- unsupported slab model of β-Ga<sub>2</sub>O<sub>3</sub>(001) built from 6 cation layers of the C2/m crystal, indexed on a 12.2 × 3.0 × 5.8 Å cell, at -2% biaxial strain, bare: r2SCAN+rVV10 (remark: not checked against measurements) surface stress f<sub>xx</sub> (x along the 2.98 Å cell edge, tensile > 0) 0.94 N/m, τ<sub>⊥</sub> (surface stress normal to the 2.98 Å cell edge, tension positive) 2.86 N/m